DFT results

Crystal	Space group	Functional	Result	expt.
GdHgPb	P63/mmc, hexagonal	PET-OMat-S (machine-learned potential)	shear modulus (Hill average) 9.58 GPa; Young's modulus (Hill average) 26.93 GPa; elastic constant C11 64.36 GPa; elastic constant C12 61.13 GPa; elastic constant C13 30.42 GPa; elastic constant C33 63.31 GPa	-
Ca4PNbS8	C2/m, monoclinic	DFT (PBE)	shear modulus (Hill average) 26.21 GPa; Young's modulus (Hill average) 67.72 GPa	-
In3P2As	Imm2	DFT-LDA	shear modulus (Hill average) 31.87 GPa; Young's modulus (Hill average) 82.56 GPa	-
BaLi2Se2	I4/mmm, tetragonal	PET-OMat-S (machine-learned potential)	shear modulus (Hill average) 20.86 GPa; Young's modulus (Hill average) 52.73 GPa; elastic constant C11 82.00 GPa; elastic constant C12 10.73 GPa; elastic constant C13 21.62 GPa; elastic constant C33 63.59 GPa	-
WMo3	P2/m	PET-MAD-S 1.6 (machine-learned potential)	shear modulus (Hill average) 104.2 GPa; Young's modulus (Hill average) 264.1 GPa	-
scandium aluminate	Cm, monoclinic	MACE-MPA-0+D3(BJ) (machine-learned potential)	shear modulus (Hill average) 77.64 GPa; Young's modulus (Hill average) 195.4 GPa; Poisson's ratio (Hill average) 0.259; longitudinal speed of sound in a polycrystal 7.940 km/s; transverse speed of sound in a polycrystal 4.531 km/s; elastic Debye temperature 683.9 K	ScAlO3 (Pnma): transverse speed of sound = 4.86 km/s (polycrystal, bulk density 4.15 g/cm3); ScAlO3 (perovskite, Pnma): shear modulus = 140 GPa (isotropic aggregate), longitudinal speed of sound = 10.08 km/s (isotropic aggregate)
In4PAs3	I-42m, tetragonal	PET-OMat-S (machine-learned potential)	shear modulus (Hill average) 27.20 GPa; Young's modulus (Hill average) 69.09 GPa; highest zone-centre vibration of the computed cell 293.9 cm⁻¹; energy relative to the P-4m2 order -0.763 meV/atom; Poisson's ratio (Hill average) 0.270; Vickers hardness (empirical estimate) 4.107 GPa	-
CoIrGeSi	Pmm2, orthorhombic	PET-OMat-S (machine-learned potential)	shear modulus (Hill average) 73.18 GPa; Young's modulus (Hill average) 193.7 GPa; Poisson's ratio (Hill average) 0.324; longitudinal speed of sound in a polycrystal 5.073 km/s; transverse speed of sound in a polycrystal 2.591 km/s; elastic Debye temperature 363.9 K	-
FeAsI	Pmn21, orthorhombic	DFT (PBEsol)	shear modulus (Hill average) 68.22 GPa; Young's modulus (Hill average) 165.7 GPa; Poisson's ratio (Hill average) 0.214; longitudinal speed of sound in a polycrystal 4.963 km/s; transverse speed of sound in a polycrystal 2.993 km/s	-
HfRhSi	P-62m, hexagonal	SevenNet-0 (machine-learned potential)	shear modulus (Hill average) 43.34 GPa; Young's modulus (Hill average) 120.4 GPa; elastic constant C11 231.0 GPa; elastic constant C12 147.5 GPa; elastic constant C13 163.6 GPa; elastic constant C33 214.1 GPa	-
InAuSb2	P3m1, trigonal	PET-MAD-S 1.6 (machine-learned potential)	shear modulus (Hill average) 6.69 GPa; Young's modulus (Hill average) 19.21 GPa; elastic constant C11 57.54 GPa; elastic constant C12 43.68 GPa; elastic constant C13 47.59 GPa; elastic constant C33 67.17 GPa	-
CdHgTe2	R3m	DFT (PBE)	shear modulus (Hill average) 13.02 GPa; Young's modulus (Hill average) 34.71 GPa; elastic constant C11 56.20 GPa; elastic constant C12 26.28 GPa; elastic constant C13 22.16 GPa; elastic constant C33 58.83 GPa	-